Calculated properties

## (110)-oriented B2 ScAu surface, 19.0-Å-thick slab
HSE06 results
workfunction: 3.7 eV

## (101̄0)-oriented CoGa₂Al₆ surface (space group P6̄2m), 17.8-Å-thick slab
LDA results
workfunction: 4.5 eV